Simulation summary

At the r2SCAN meta-GGA level, an In atom (with a share of the trapped electrons; neighbours O at 2.09, 2.16 and 2.17 Å; nearest metal In at 2.82 Å; 1.73 Å from the defect) at an O vacancy holding one H (charge -1; as H on metal; the missing O was bonded to 2 In and 2 Zn; nearest metals In at 1.7 Å, In at 2.1 Å, Zn at 2.3 Å, Zn at 2.3 Å and In at 3.2 Å) in a-InGaZnO (In:Ga:Zn = 4:2:3) (remark: a learned potential made the glass; metals trap two of the electrons, and in HSE06 such forms are almost never as stable as charge +1) shows an increase in s-electron count within the atomic sphere relative to the same atom without the defect of 0.15.
At the r2SCAN meta-GGA level, an In atom (with a share of the trapped electrons; neighbours O at 2.11, 2.21, 2.23, 2.37 and 2.38 Å; nearest metal In at 2.80 Å; 4.42 Å from the defect) at an O vacancy holding one H (charge -1; as H on metal; the missing O was bonded to 3 In and 1 Ga; nearest metals Ga at 2.0 Å, In at 2.3 Å, In at 2.3 Å, In at 2.4 Å and Ga at 2.8 Å) in a-InGaZnO (In:Ga:Zn = 2:3:1) (remark: a learned potential made the glass; it may ionize in a larger cell; metals trap two of the electrons, and in HSE06 such forms are almost never as stable as charge +1; includes a lasting rearrangement of the glass) shows an increase in s-electron count within the atomic sphere relative to the same atom without the defect of 0.12.
At the r2SCAN meta-GGA level, an In atom (with a share of the trapped electrons; neighbours O at 2.12, 2.15, 2.18 and 2.44 Å; nearest metal In at 2.84 Å; 4.49 Å from the defect) at interstitial H (charge -1; as a hydroxyl; nearest metals Ga at 2.3 Å, Ga at 2.3 Å, Zn at 2.8 Å, Zn at 3.0 Å and In at 3.0 Å) in amorphous In-Ga-Zn oxide (In:Ga:Zn = 1:2:1) (remark: a learned potential made the glass; metals trap two of the electrons, and in HSE06 such forms are almost never as stable as charge +1; includes a lasting rearrangement of the glass) shows an increase in s-electron count within the atomic sphere relative to the same atom without the defect of 0.09.
At the r2SCAN meta-GGA level, an In atom (with a share of the trapped electrons; neighbours O at 2.23, 2.34, 2.36 and 2.60 Å; nearest metal In at 3.09 Å; 1.5 Å from the defect) at an O vacancy with one H 4.4 Å away (charge -1; as H on metal; the missing O was bonded to 3 In; the metals nearest to the vacant site are In at 1.5 Å, In at 2.2 Å, Ga at 2.5 Å, In at 2.7 Å and In at 3.5 Å) in a-InGaZnO (In:Ga:Zn = 3:1:2) (remark: a learned potential made the glass; it may ionize in a larger cell; metals trap two of the electrons, and in HSE06 such forms are almost never as stable as charge +1; includes a lasting rearrangement of the glass) shows an increase in s-electron count within the atomic sphere relative to the same atom without the defect of 0.23.
At the r2SCAN meta-GGA level, a Zn atom (with a share of the trapped electrons; neighbours O at 1.87 Å; nearest metal Zn at 2.45 Å; 3.75 Å from the defect) at an O vacancy holding one H (charge -1; as H on metal; the missing O was bonded to 2 Ga and 1 Zn; nearest metals Ga at 1.6 Å, Zn at 2.0 Å, Ga at 2.9 Å, Zn at 3.0 Å and Zn at 3.3 Å) in non-crystalline Ga-Zn oxide of metal composition Ga:Zn = 1:5 (remark: a learned potential made the glass; metals trap two of the electrons, and in HSE06 such forms are almost never as stable as charge +1) shows an increase in s-electron count within the atomic sphere relative to the same atom without the defect of 0.18.
According to r2SCAN meta-GGA, a Zn atom (with a share of the trapped electrons; neighbours O at 1.96, 2.03 and 2.24 Å; nearest metal Zn at 2.52 Å; 1.94 Å from the defect) at an O vacancy holding one H (charge -1; as H on metal; the missing O was bonded to 1 In and 3 Zn; nearest metals Zn at 1.7 Å, Zn at 1.9 Å, In at 2.1 Å, Zn at 2.6 Å and Zn at 2.9 Å) in non-crystalline In-Zn oxide of metal composition In:Zn = 1:5 (remark: a learned potential made the glass; it may ionize in a larger cell; metals trap two of the electrons, and in HSE06 such forms are almost never as stable as charge +1) has an increase in s-electron count within the atomic sphere relative to the same atom without the defect of 0.12.
At the r2SCAN meta-GGA level, an In atom (with a share of the trapped electrons; neighbours O at 2.10, 2.16, 2.17, 2.23 and 2.36 Å; nearest metal In at 3.21 Å; 2.29 Å from the defect) at an O vacancy (charge 0; the missing O was bonded to 4 In; nearest metals In at 1.7 Å, In at 2.3 Å, In at 2.6 Å, In at 2.7 Å and Ga at 2.9 Å) in non-crystalline In-Ga oxide of metal composition In:Ga = 3:1 (remark: a learned potential made the glass; it may ionize in a larger cell) shows an increase in s-electron count within the atomic sphere relative to the same atom without the defect of 0.05.
According to r2SCAN meta-GGA, an In atom (with a share of the trapped electrons; neighbours O at 2.07, 2.16, 2.26, 2.37 and 2.39 Å; nearest metal In at 2.94 Å; 6.71 Å from the defect) at an O vacancy holding one H (charge -1; as H on metal; the missing O was bonded to 3 In and 1 Zn; nearest metals In at 1.8 Å, In at 2.3 Å, Zn at 2.7 Å, In at 3.7 Å and In at 3.8 Å) in non-crystalline In-Zn oxide of metal composition In:Zn = 2:1 (remark: a learned potential made the glass; it may ionize in a larger cell; metals trap two of the electrons, and in HSE06 such forms are almost never as stable as charge +1) has an increase in s-electron count within the atomic sphere relative to the same atom without the defect of 0.05.
According to r2SCAN meta-GGA, an In atom (with a share of the trapped electrons; neighbours O at 2.23, 2.25, 2.25, 2.27 and 2.35 Å; nearest metal Zn at 2.96 Å; 1.68 Å from the defect) at an O vacancy (charge 0; the missing O was bonded to 2 In and 1 Zn; nearest metals In at 1.7 Å, In at 1.9 Å, Zn at 2.0 Å, Zn at 2.9 Å and Ga at 3.6 Å) in a-InGaZnO (In:Ga:Zn = 2:1:2) (remark: a learned potential made the glass) has an increase in s-electron count within the atomic sphere relative to the same atom without the defect of 0.09.
At the r2SCAN meta-GGA level, a Ga atom (with a share of the trapped electrons; neighbours O at 1.90, 1.96 and 1.96 Å; nearest metal Ga at 2.48 Å; 2.41 Å from the defect) at interstitial H (charge -1; as a hydroxyl; nearest metals Ga at 2.4 Å, Ga at 2.5 Å, In at 2.6 Å, Ga at 3.0 Å and Ga at 3.1 Å) in non-crystalline In-Ga oxide of metal composition In:Ga = 1:5 (remark: a learned potential made the glass; metals trap two of the electrons, and in HSE06 such forms are almost never as stable as charge +1) shows an increase in s-electron count within the atomic sphere relative to the same atom without the defect of 0.10.
According to r2SCAN meta-GGA, a Ga atom (with a share of the trapped electrons; neighbours O at 1.85, 1.86 and 1.86 Å; nearest metal Ga at 2.41 Å; 3.45 Å from the defect) at interstitial H (charge -1; as a hydroxyl; nearest metals Ga at 2.3 Å, Zn at 2.5 Å, Ga at 2.7 Å, Zn at 2.8 Å and Ga at 2.9 Å) in amorphous Ga-Zn oxide (Ga:Zn = 2:1) (remark: a learned potential made the glass; metals trap two of the electrons) has an increase in s-electron count within the atomic sphere relative to the same atom without the defect of 0.07.
At the r2SCAN meta-GGA level, a Ga atom (with a share of the trapped electrons; neighbours O at 1.92, 1.93 and 1.94 Å; nearest metal Zn at 2.49 Å; 1.62 Å from the defect) at an O vacancy holding one H (charge -1; as H on metal; the missing O was bonded to 1 Ga and 2 Zn; nearest metals Ga at 1.6 Å, Zn at 1.7 Å, Zn at 2.3 Å, Zn at 3.1 Å and Zn at 3.2 Å) in a-InGaZnO (In:Ga:Zn = 1:1:4) (remark: a learned potential made the glass; metals trap two of the electrons, and in HSE06 such forms are almost never as stable as charge +1) shows an increase in s-electron count within the atomic sphere relative to the same atom without the defect of 0.13.